{"compound": "CaAg2Te2", "space_group": "P-3m1", "method": "r²SCANh", "calculated smallest direct gap [eV]": 1.990}
{"compound": "BaCu2O2", "space_group": "I41/amd", "method": "HSE06", "calculated band gap [eV]": 2.58}